Simulation summary

Within rev-vdW-DF2, NbMoPt6 in P-6m2 is found to have a density of states within about 0.2 eV of the Fermi level of 0.617 states/eV per atom.
Within GGA-PBEsol, Li2La2Zr3Se10 in I4/mmm (at 4 GPa) is found to have a volume of 22.3 Å³ per atom.
MnHg in Pm-3m was studied in r²SCAN, where its net moment equals 0.00 μB per atom.
Within SevenNet-0+D3(BJ) (machine-learned potential), monoclinic InSe is found to have a volume of 25.5 Å³ per atom.